RPBE//r2SCAN+rVV10 gives the ligand transfer F* + SiCl2(CH3)2 → Cl* + SiFCl(CH3)2, which hands Cl to a top Hf atom (originally bonded to 5 F and 3 O) on F-covered monoclinic HfO$_{2}$($\bar{1}$11), 18.3 F atoms/nm² (1.31 nm² surface cell) (remark: r2SCAN+rVV10 missed its lab check on barriers; a lower path may exist; the starting site has a lower form; the surface is metastable, as it has a lower form) an activation energy from the adsorbed state of 1.94 eV, an apparent activation barrier relative to the separated reactants of 2.27 eV and an E$_{a}$,rev (from an intermediate) of 0.63 eV.
r2SCAN+rVV10 gives the reaction SiHCl2* → SiHCl* + Cl* (decomposition of an adsorbed fragment; the group's Cl moves to a surface Si atom that is three or more bonds from its site, and its Si atom bonds to a surface Si atom that is two bonds from its site) at the two atoms of one dimer (Si-SiHCl2 and Si-H) on otherwise clean silicon (001)-(2×1) surface (2.36 nm² surface cell) (remark: this method missed its lab check on barriers; a state with two lone dangling bonds may have a lower, spin-polarized form) an E$_{a}$ (relative to the path's starting point) of 0.68 eV, a reverse barrier height E$_{b}$,rev of 1.34 eV and an energetic span δE, max(E$_{j}$ − E$_{i}$) with state j after state i of 0.68 eV.
rev-vdW-DF2//r2SCAN+rVV10 predicts that the reaction Al(CH3)3(g) + NH2* → NH(Al(CH3)2)* + CH4(g) (exchange with a surface group; the two bonds swap partners) at a surface Ga atom on GaN(0001) with H background coverage around the reaction site (three out of four top-layer atoms carry H, as does an Ga next to the site, 1.05 nm² simulation cell) (remark: not checked against measurements; other bonds change too; the surface rearranged as it relaxed) has an E$_{a}$ (relative to the path's starting point) of 1.79 eV, a relative energy of the transition state (zero = separated reactants) of -0.30 eV and a ΔE‡_rev (adsorbed products) of 1.42 eV.
ωB97M-V//r2SCAN+rVV10 with a CCSD(T) cluster correction predicts that the reaction O-AlEt2* + H2O + H2O → O-AlEt(OH)* + C2H6 + H2O (co-reactant's ligand exchange; following O-H* + AlEt3 → O-AlEt2* + C2H6; the grafted Al is bonded to one O and one OH of the surface) on α-cristobalite SiO$_{2}$(101) terminated by 4.9 non-geminal single silanol groups per nm² (1.63 nm² surface cell) (remark: r2SCAN+rVV10 missed its lab check on barriers) has an activation energy from the adsorbed state of 0.89 eV, a relative energy of the transition state (zero = separated reactants) of -0.52 eV, a ΔE‡_rev (adsorbed products) of 2.56 eV and a max(E$_{j}$ − E$_{i}$) over all states i and later states j of the reaction path, including the desorbed state of 1.17 eV.
r2SCAN+rVV10 gives the reaction O-H* + O-W(NtBu)2(NMe2)* → (O)2W(NtBu)2* + HNMe2 (later ligand exchange; following O-H* + W(NtBu)2(NMe2)2 → O-W(NtBu)2(NMe2)* + HNMe2; the grafted W is bonded to one O and one OH of the surface) on amorphous InGaZnO$_{4}$ surface with an OH density of 6.9 nm⁻² (1.16 nm² surface cell) (remark: this method missed its lab check on barriers; one patch of a glass that a learned potential made) an activation energy of 1.01 eV and a ΔE‡_rev (adsorbed products) of 0.45 eV.
rev-vdW-DF2//r2SCAN+rVV10 predicts that the reaction thiophene → C4H3S* + H* (by C-H scission, on the surface's metal atoms) on bare TiN(100) (1.16 nm² cell) (remark: r2SCAN+rVV10 missed its lab check on barriers) has an activation barrier from the adsorbed state of 1.71 eV and a ΔE$_{TS}$ (vs. separated reactants) of 0.80 eV.
r2SCAN+rVV10 gives the reaction Mo(C6H6)2 → C12H11Mo* + H* (by C-H scission) at a full inhibitor layer of (dimethylamino)trimethylsilane (bound by SiMe3(NMe2) → SiC5H14N* + ½ H2; 2.0 per nm²), less one molecule per cell, on bare W(110) surface (1.48 nm² supercell) (remark: not checked against measurements) an activation barrier from the adsorbed state of 0.07 eV.
HSE06-D3(BJ)//r2SCAN+rVV10 gives the ligand transfer F* + SiCl4 → Cl* + SiFCl3, which hands Cl to a top Si atom (originally bonded to 3 N and 1 F) on β-Si3N4(0001) with 6.0 F and 6.0 NH per nm² (1.50 nm² cell) (remark: r2SCAN+rVV10 missed its lab check on barriers) an activation energy from the adsorbed state of 2.39 eV, an apparent activation barrier relative to the separated reactants of 1.93 eV, a barrier for the reverse step, starting from the adsorbed products of 2.35 eV and a largest cumulative energy rise from any state to a later one on the reaction and desorption pathway of 2.39 eV.
RPBE//r2SCAN+rVV10 gives the reaction C5H9O2* → C4H9* + CO2 at a full inhibitor layer of pivalic acid (bound by tBuCOOH → C5H9O2* + ½ H2; 3.8 per nm²) on bare Ru(0001) (1.57 nm² cell) (remark: r2SCAN+rVV10 missed its lab check on layers' densities and losses; a higher saddle may lie on the way; other bonds change too) an activation barrier of 2.12 eV.
r2SCAN+rVV10 gives the etch step H(g) → H (on its neighbour Si), with the surface's Ge-Si parted (the first reaction of H• near the Ge-Si dimer bond of (*Si)2(*SiCl)GeCl) on Si0.5Ge0.5(100)-(2×1), with one Cl on each dimer atom (at a site where one Si atom starts bonded to Cl at 2.04, Ge at 2.38, Ge at 2.39, Ge at 2.46 Å, 1.22 nm² cell) (remark: this method missed its lab check on barriers; another bond may react more easily; no saddle was found; one random arrangement of the alloy; semilocal DFT tends to lower or remove radicals' barriers) an activation barrier from the start of the path of 0.00 eV.
r2SCAN+rVV10 predicts that the reaction SiHCl3(g) → SiHCl2* + Cl* (dissociative adsorption; SiHCl2 goes to the Sn atom and Cl to the Si atom) at the two atoms of one dimer (bare Si and bare Sn) on Si(001)-(2×1) with all other surface sites capped by H (2.36 nm² surface cell) (remark: this method missed its lab check on barriers) has an activation energy from the adsorbed state of 0.43 eV, a relative energy of the transition state (zero = separated reactants) of 0.03 eV, a reverse barrier height E$_{b}$,rev of 1.89 eV and an energetic span δE, max(E$_{j}$ − E$_{i}$) with state j after state i of 0.43 eV.
rev-vdW-DF2//r2SCAN+rVV10 gives the reaction benzotriazole → C6H4N3* + H* (by C-H scission) on bare Cu(111) (0.88 nm² cell) (remark: r2SCAN+rVV10 missed its lab check on barriers) an activation barrier from the adsorbed state of 1.18 eV and a ΔE$_{TS}$ (vs. separated reactants) of 0.39 eV.
HSE06-D3(BJ)//r2SCAN+rVV10 predicts that the ligand transfer O* + CF4 → O-CF3* + F*, which hands F to a top Zn atom (originally bonded to 3 O) on clean w-ZnO(10$\bar{1}$0) (1.34 nm² surface cell) (remark: not checked against measurements) has an activation energy from the adsorbed state of 2.52 eV, an apparent activation barrier relative to the separated reactants of 2.30 eV, a transition-state energy relative to the final state, E$_{TS}$ − E$_{FS}$ of 3.77 eV and a highest overall barrier between any state and a later state on the energy profile of 2.52 eV.
rev-vdW-DF2//r2SCAN+rVV10 predicts that the reaction H* + H* → H2(g) (recombinative desorption) at neighbouring atoms of two dimers in one row (Si-H and Si-H) on Si(001)-(2×1):H with a single As atom directly beneath the reaction site (2.36 nm² surface cell) (remark: r2SCAN+rVV10 missed its lab check on barriers) has an activation energy of 1.50 eV and a ΔE‡_rev (adsorbed products) of 0.37 eV.
rev-vdW-DF2//r2SCAN+rVV10 predicts that the reaction MoCl5 → MoCl5* (between the inhibitors) at a full inhibitor layer of 1-hexyne (bound by BuCCH → C6H9* + ½ H2; 5.9 per nm²), less one molecule per cell, on bare Mo(110) surface (1.54 nm² supercell) (remark: not checked against measurements; the adsorbed precursor is ionized, so this holds only at about one per cell; the top may be a constrained point on the way into the layer) has an activation barrier from the adsorbed state of 0.80 eV.
HSE06-D3(BJ)//r2SCAN+rVV10 with a ωB97M-V cluster correction gives the etch step (*Ge)GeI3 → *GeI + GeI2(g) (GeI2 leaving) on Ge(111) with a single hydrogen atom chemisorbed on each first-layer germanium atom (1.25 nm² surface cell) (remark: r2SCAN+rVV10 missed its lab check on barriers) an activation energy of 1.08 eV, a ΔE‡_rev (adsorbed products → TS) of 0.82 eV and a max(E$_{later}$ − E$_{earlier}$) over all pairs of states on the reaction pathway, desorption included of 1.08 eV.
RPBE//r2SCAN+rVV10 gives the ligand transfer F* + Si(CH3)3(NMe2) → NMe2* + SiF(CH3)3, which hands NMe2 to a top In atom (originally bonded to 3 O and 3 F) on fluorinated (111) facet of bixbyite In$_{2}$O$_{3}$ carrying 3.4 F per square nanometre (1.78 nm² surface cell) (remark: r2SCAN+rVV10 missed its lab check on barriers; a higher saddle may lie on the way; the barrier may be largely the molecule's release from another site) an activation energy from the adsorbed state of 2.15 eV, an apparent activation barrier relative to the separated reactants of 2.69 eV and a barrier for the reverse step, starting from the adsorbed products of 0.92 eV.